| crystal | case | functional | remark | result |
|---|---|---|---|---|
| amorphous In-Ga-Zn-O (In:Ga:Zn = 2:1:3) | Ga atom (bonded to 4 O at 1.82 to 1.87 Å), pristine structure from quench run 3 | r²SCAN with semicore states | such values missed their lab check; a learned potential made the glass | quadrupole coupling C_Q of ⁷¹Ga -15.0 MHz |
| Sr-doped rock-salt CaO (2 Sr replacing Ca in 16 formula units) | one quasi-random cell, stress-free, space group Fmmm | DD-PBE0 on r²SCAN+rVV10 geometries | not checked against measurements | theoretical band gap 6.05 eV |